First-principles data

| formula | space group | system | method | IP [eV] |
|---|---|---|---|---|
| lanthanum yttrium oxide (LaYO3) | P6/mmm | (10-11) surface plane, 4.0-Å-thick slab | hybrid DFT (HSE06) | 4.9 |
| K2MnCl4Br2 | I4/mmm | (101) surface, 11.3 Å film | DFT-PBEsol | 6.3 |
| Eu2CN2Cl2(1 0 0) slab | C2/m | 14.2-Å-thick slab | HSE12 | 3.3 |
| MgAu2F8 | C2/m | 2D sheet, thickness 1 layer | vdW-DF3-opt2 | 8.3 |
| RbMgSbBr6(11-20) slab | P312 | 10.6-Å-thick slab | DFT (r2SCAN) | 6.8 |
| Ca2HgBr6 | C2/m | 2D sheet, 2-layer slab | DFT (LDA) | 7.5 |
| AlBN2(11-20) slab | R3m | 4.3-Å-thick slab | sX-LDA | 5.6 |
| Mg2Cd3SSe4 | R3m | (11-20) surface, 4.2 Å film | DFT (LDA) | 6.1 |
| ordered Ga0.4Al0.6P(1 0 0) slab | C2 | 8.6-Å-thick slab | DFT (r2SCAN) | 5.4 |
| ordered Cd0.25Zn0.75Se0.75Te0.25(11-20) slab | P3m1 | 8.2-Å-thick slab | DFT-PBEsol | 5.5 |
| GaAl2As3(10-10) slab | P6_3mc | 10.4-Å-thick slab | DFT (r2SCAN) | 5.4 |
| GaAlSe3 | C2/m | 2D sheet, 2-layer slab | GAM | 5.8 |
| Ga4P3Sb | I-42m | (100) surface, 14.0 Å film | DFT (r2SCAN) | 4.7 |
| Sr2AuN(0 1 0) slab | P2_1/m | 7.8-Å-thick slab | DFT (LDA) | 3.1 |
| NbO2I | - | sheet | HSEsol | 6.4 |
| yttrium tantalate (YTaO4) | Pmn2_1 | (1 0 0) surface plane, 3.5-Å-thick slab | hybrid DFT (HSE06) | 6.9 |